Calculated properties

compound; space group; case; functional; remark; result
ZrPt3Si3Ge; Pm, monoclinic; -1% biaxial strain in the (001) plane; PET-OMAD-S (machine-learned potential); -; "ΔE vs. the undeformed cell 2.427 meV/atom; mean in-plane stress (negative in compression) -2.486 GPa"
InAlO3; R32; +0.75% uniaxial strain along [1-100]; PBEsol; -; "ΔE vs. the undeformed cell 0.417 meV/atom; σ_uniaxial (tensile > 0) 1.884 GPa"
rock-salt LaN; Fm-3m; +2.4% uniaxial strain along [001], other dimensions held; MACE-MPA-0 (machine-learned potential); -; "ΔE vs. the undeformed cell 5.844 meV/atom; σ_uniaxial (tensile > 0) 3.978 GPa"
cubic BaTiO3; Pm-3m; +2% uniaxial strain along [111]; PBEsol; -; "ΔE vs. the undeformed cell 4.601 meV/atom; σ_uniaxial (tensile > 0) 5.929 GPa"
AlN; -; +1.5% biaxial strain in the (0001) plane; PET-OMAD-S+D3(BJ) (machine-learned potential); -; "ΔE vs. the undeformed cell 6.199 meV/atom; mean in-plane stress (negative in compression) 6.221 GPa"
Sn3GeSi8; Cm; -1% uniaxial strain along [010]; PBEsol; -; "ΔE vs. the undeformed cell 0.845 meV/atom; σ_uniaxial (tensile > 0) -1.199 GPa"
SiC; P63/mmc; -1% uniaxial strain along [11-20]; non-SCC DFTB (tight binding); -; "ΔE vs. the undeformed cell 1.407 meV/atom; σ_uniaxial (tensile > 0) -3.934 GPa"
KCaCO3F; P-6m2, hexagonal; -1% biaxial strain in the (0001) plane; r2SCAN; -; "ΔE vs. the undeformed cell 1.641 meV/atom; mean in-plane stress (negative in compression) -1.449 GPa"
WMo3Te8; P-6m2, hexagonal; -2% uniaxial strain along [11-20]; LDA; -; "ΔE vs. the undeformed cell 4.304 meV/atom; σ_uniaxial (tensile > 0) -2.909 GPa"
Al6SiGe; P-6m2, hexagonal; -1.5% uniaxial strain along [1-100]; PBE; doubtful; ΔE vs. the undeformed cell 1.419 meV/atom
PbSiGe2; P3m1; -2% biaxial strain in the (11-20) plane; MACE-MPA-0 (machine-learned potential); -; "ΔE vs. the undeformed cell 6.626 meV/atom; mean in-plane stress (negative in compression) -2.040 GPa"
InGaAlP3; Cm, monoclinic; -3% uniaxial strain along [010]; SevenNet-0 (machine-learned potential); -; "ΔE vs. the undeformed cell 5.346 meV/atom; σ_uniaxial (tensile > 0) -2.498 GPa"
Mg2AsCl; R3m; -1.5% biaxial strain in the (0001) plane; PET-OMat-S+D3(BJ) (machine-learned potential); -; "ΔE vs. the undeformed cell 3.426 meV/atom; mean in-plane stress (negative in compression) -1.496 GPa"
HfSTe; -; sheet, +2.25% biaxial strain in its plane; PBEsol; -; "ΔE vs. the undeformed cell 9.058 meV/atom; mean in-plane 2D stress (positive = tensile) 1.936 N/m"
TiOCl; Pmmn, orthorhombic; -1.5% biaxial strain in the (001) plane; rVV10; doubtful; ΔE vs. the undeformed cell 4.285 meV/atom
CoPtNi; Imm2, orthorhombic; +1.5% uniaxial strain along [100], other dimensions held; CHGNet 0.3.0 (machine-learned potential); -; "ΔE vs. the undeformed cell 2.294 meV/atom; σ_uniaxial (tensile > 0) 3.878 GPa"
SiSn; R3m; -0.5% biaxial strain in the (0001) plane; PBEsol; doubtful; ΔE vs. the undeformed cell 0.425 meV/atom
Sr2TiSnO6; Fm-3m, cubic; +2% biaxial strain in the (001) plane; rigid-ion Morse (force field); -; "ΔE vs. the undeformed cell 8.413 meV/atom; mean in-plane stress (negative in compression) 5.097 GPa"
TiTaAl6; C2/m, monoclinic; +2% biaxial strain in the (001) plane, other dimensions held; PET-OMat-S (machine-learned potential); -; "ΔE vs. the undeformed cell 10.72 meV/atom; mean in-plane stress (negative in compression) 5.229 GPa"
FeCoB2; Amm2, orthorhombic; +2% uniaxial strain along [100], other dimensions held; SevenNet-0 (machine-learned potential); -; "ΔE vs. the undeformed cell 4.503 meV/atom; σ_uniaxial (tensile > 0) 9.219 GPa"
ZnCdTe2; R3m, rhombohedral; +2.25% biaxial strain in the (0001) plane; bond-order (force field); -; "ΔE vs. the undeformed cell 8.344 meV/atom; mean in-plane stress (negative in compression) 1.851 GPa"
IrPtSi2; P2_1/m, monoclinic; +0.75% biaxial strain in the (100) plane; PET-MAD-S 1.6 (machine-learned potential); -; "ΔE vs. the undeformed cell 1.730 meV/atom; mean in-plane stress (negative in compression) 2.474 GPa"
In2Ga2NAs3; Pm, monoclinic; -0.5% biaxial strain in the (100) plane; PBEsol; -; "ΔE vs. the undeformed cell 0.517 meV/atom; mean in-plane stress (negative in compression) -0.725 GPa"
ScInAl2N4; P2/m, monoclinic; -1% biaxial strain in the (001) plane; PBE; -; "ΔE vs. the undeformed cell 3.468 meV/atom; mean in-plane stress (negative in compression) -5.247 GPa"